Simulation summary

Ba9Y2Si6O24 (space group R-3) | r2SCAN+SOC | valence spin splitting: 0.00 meV | valence spin splitting coefficient α: 0.00 eV Å | conduction spin splitting: 0.00 meV | conduction spin splitting coefficient α: 0.00 eV Å
Ag3SeF (space group P21/c) | r2SCAN | mean Bader basin volume (Ag): 18.6 Å³ | mean Bader basin volume (Se): 26.0 Å³ | mean Bader basin volume (F): 14.1 Å³
CeAuSb2 (space group P4/nmm) | r2SCAN+rVV10 | electrons per atom (filled shells, Ce 5d): 2.3 | band centre from the Fermi level (filled shells, Ce 5d): -2.92 eV | electrons per atom (filled shells, Ce 4f): 1.2 | band centre from the Fermi level (filled shells, Ce 4f): -0.47 eV | electrons per atom (filled shells, Au 5d): 9.7 | band centre from the Fermi level (filled shells, Au 5d): -4.87 eV
LaPd6Te2 (space group I4mm) | r2SCAN | colour CIELAB (L*): 74 | colour CIELAB (a*): 5 | colour CIELAB (b*): 1 | colour CIELAB (C*): 5